Computed values

## half-Heusler AsLiMg
r²SCAN results
band-gap shift per unit pressure: -15.8 meV/GPa
calculated V(dE_g/dV): 0.80 eV
calculated dE_g^dir/d ln V: -5.56 eV
K: 50.6 GPa

## AgS₄Y₆ (Cmcm)
r²SCAN results
real part of the relative permittivity at 633 nm: -6.1
dielectric loss factor ε″ at 633 nm wavelength: 8.6

## Mg16Al12Ge (R3m)
r²SCAN results
plasma frequency: 3.77 eV
RMS Fermi velocity: 5.72 ×10⁵ m/s
λ × ρ0: 22.2 ×10⁻¹⁶ Ω m²
lowest free-carrier plasma energy: 3.64 eV
plasma frequency along the direction where it is highest: 3.84 eV
resistivity × MFP along the best axis: 21.7 ×10⁻¹⁶ Ω m²

## C₁₆H₂₀CuN₄O₆ (P1̄)
r²SCAN+rVV10 results
total magnetic moment per atom: 0.02 μ_B/atom

## Hf₄TiZn (P4/mmm)
r²SCAN results
number of 5d electrons per hafnium atom in filled states: 3.2
mean energy of the filled hafnium 5d states measured from the Fermi level: -1.57 eV
number of 3d electrons per titanium atom in filled states: 2.8
mean energy of the filled titanium 3d states measured from the Fermi level: -1.09 eV
number of 3d electrons per zinc atom in filled states: 9.9
mean energy of the filled zinc 3d states measured from the Fermi level: -7.37 eV

## C₂₀H₄₀CuN₆O₈ (P1̄)
r²SCAN+rVV10 results
formation energy per atom: -0.38 eV atom⁻¹

## Au₃GaSn (C2/m)
r²SCAN results
gold 5d density of states at the Fermi energy per eV per gold atom: 0.087
gallium 4s density of states at the Fermi energy per eV per gallium atom: 0.12
gallium 4p density of states at the Fermi energy per eV per gallium atom: 0.33
tin 5s density of states at the Fermi energy per eV per tin atom: 0.10
tin 5p density of states at the Fermi energy per eV per tin atom: 0.41

## Pd12GaSn3 (P4/mmm)
r²SCAN results
avg. Im ε_inter for λ from 800 to 2500 nm: 38

## HfScTi (P6̄m2)
r²SCAN results
total magnetic moment per atom: 0.19 μ_B/atom

## AlCaIrSr (R3m)
r²SCAN+rVV10 results
reflectance (λ = 450 nm): 51 %
reflectance (λ = 550 nm): 42 %
reflectance (λ = 633 nm): 40 %
reflectance (λ = 650 nm): 39 %

## C₃Mo₂Nb₂ (C2/m)
r²SCAN results
interband ε2 at 0.5 eV: 49
interband ε2 at 0.75 eV: 40
interband ε2 at 1 eV: 44
interband ε2 at 1.25 eV: 40
interband ε2 at 1.5 eV: 32
interband ε2 at 2 eV: 27

## Au₂Ba₂Zn₁₅ (R3̄m)
r²SCAN results
volume-normalized absorption cross section of a small nanosphere in water (400–700 nm): 12 μm²/μm³
volume-normalized absorption cross section of a small nanosphere in water (700–1350 nm): 3.1 μm²/μm³